Computed values

According to SOGGA, LaRu12 (space group I4/mmm, No. 139) has a density of states within about 0.4 eV of the Fermi level of 1.363 states/eV per atom.
According to GLLB-SC, Sr2Ca2AsBiO (space group I4mm) has a theoretical band gap of 2.20 eV.
At the GGA-PBEsol level, Sc6BC (space group P2/m) (-1.6% biaxial strain in the (001) plane) shows a density of states within about 0.2 eV of the Fermi level of 1.130 states/eV per atom, an energy relative to the unstrained cell of 5.767 meV/atom and a mean in-plane stress, positive in tension of -2.758 GPa.
According to MS-B86bl, Pd6NiBi (space group P4/mmm, No. 123) (uniaxial [001] strain of +2%) has a density of states within about 0.2 eV of the Fermi level of 1.020 states/eV per atom, a spin polarisation near the Fermi level of -44.58 % and a largest spin moment on one atom of 1.184 μB.
According to MACE-MPA-0 (machine-learned potential), MgFe2B2 (space group I4/mmm) (remark: not the ground state) has a volume of 10.0 Å³ per atom.
According to revM11, Sb6S4Se2Te3 (space group Cm, No. 8) has a theoretical smallest direct gap of 4.363 eV.
At the HSE level, chalcopyrite cadmium tin arsenide (+3% equibiaxial strain in (001)) shows a volume of 29.0 Å³ per atom.
At the HSE level, Magnéli phase V9O17 (+0.75% equibiaxial strain in (001)) shows a magnetic moment of 0.42 μB per atom.
According to SevenNet-0 (machine-learned potential), CaVS3 (space group Cmc2_1, No. 36) has a formation energy of -1.18 eV per atom.
According to LDA, Sc2TiLaO6 (space group R3, No. 146) has a density of states within about 0.2 eV of the Fermi level of 0.543 states/eV per atom, a spin polarisation near the Fermi level of 98.65 % and a largest spin moment on one atom of 0.850 μB.
At the GGA-PBEsol level, Cd4STe3 (space group R3m, No. 160) shows a formation energy of -0.40 eV per atom.
According to HSE06@PBE, cubic CsPbCl3 (space group Pm-3m) has a theoretical band gap of 2.66 eV.